| Compound | Symmetry | Functional | Remark | Result |
|---|---|---|---|---|
| Ba2ZrSnO6 | P4/mmm, no. 123 | PBE | - | mean atomic volume 14.9 Å^3/atom |
| In2GaAlN4 | Fmm2, no. 42 | B3LYP | doubtful: it includes the strain energy of another functional's geometry | energy difference ΔE with respect to the I-4 ordered configuration 34.62 meV/atom |